Calculated properties

Q: What does DFT (r2SCAN) give for chalcostibite CuSbS2 (-1% uniaxial deformation along [001])?
A: The d_max from Sb to its first coordination shell is 2.587 Å and the mean transverse strain ε_trans is 0.232 %.

Task: estimate the hybrid DFT (HSE06) result for Zn2Ge2P3Sb [C2] (-1.2% uniaxial deformation along [010]).
Answer: d_max from Sb to its first coordination shell 2.597 Å and mean transverse strain ε_trans 0.370 %

Task: estimate the DFT (r2SCAN) result for Al2AsSb [Pmn21] (P = 1.5 GPa).
Answer: d_max from Sb to its first coordination shell 2.644 Å and volume strain εV -2.208 %

Q: What does hybrid DFT (HSE06) give for In4AlP3Sb2 [Imm2]?
A: The d_max from Sb to its first coordination shell is 2.773 Å.

Q: What does DFT (r2SCAN) give for InAl2P2Sb [Cm] (-1.2% uniaxial deformation along [100])?
A: The d_max from Sb to its first coordination shell is 2.790 Å and the mean transverse strain ε_trans is 0.265 %.

Task: estimate the hybrid DFT (HSE06) result for Ga5P4Sb [Imm2] (-0.5% biaxial strain in the (100) plane).
Answer: d_max from Sb to its first coordination shell 2.606 Å and relative change in the (100) interplanar spacing 0.260 %

Task: estimate the r2SCAN+D3(BJ) result for Bi3SbS4Br4 [P1] ((100) in-plane biaxial strain of +2.4%).
Answer: d_max from Sb to its first coordination shell 2.550 Å and relative change in the (100) interplanar spacing -2.106 %

Task: estimate the DFT (r2SCAN) result for Ga2NSb [Pmc21] (-2.4% uniaxial deformation along [100]).
Answer: d_max from Sb to its first coordination shell 2.692 Å and mean transverse strain ε_trans 0.773 %